Crystal; Symmetry; System; Functional; Remark; Result
Al4In3P4As3; R3m, #160; -; r²SCAN; -; "theoretical density 4.007 g/cm^3; mean NN distance 2.457 Å; unit cell dimension a 4.052 Å; c 70.04 Å; average nearest-neighbor distance at the 4-coordinate As site 2.546 Å"
B11 AgTi; -; +2.4% uniaxial deformation along [110], cell otherwise fixed; HSE; -; "near-Fermi-level density of states (DOS, window half-width ≈ 0.2 eV) 0.312 states/eV per atom; Fermi velocity averaged over the Fermi surface 4.222 10⁵ m/s; E_strained − E_unstrained 4.047 meV per atom; longitudinal stress in uniaxial tension (+) or compression (−) 3.232 GPa"
ordered AlP0.4As0.4Sb0.2; Imm2, #44; -; revTPSS; doubtful: it includes the strain energy of another functional's geometry; E_f -0.40 eV per atom
VNbGaCrO8; Cm, #8; -; B3PW91; -; magnetic moment 0.25 μB per atom
Sn2Al3RuZr3; P-62m, #189; -; HSE; doubtful: it includes the strain energy of another functional's geometry; E_f -0.61 eV per atom
strontium iron niobate; Fm-3m, #225; -; revTPSS; not the ground state; cell volume per atom 12.9 Å³/atom
Ni4TaHfSi4; Cmmm, #65; -; optPBE-vdW; -; near-Fermi-level density of states (DOS, window half-width ≈ 0.2 eV) 0.557 states/eV per atom
Na2Mg2SbBi; P4mm, #99; -; PBEsol+D3(BJ); doubtful: it includes the strain energy of another functional's geometry; E_f -0.45 eV per atom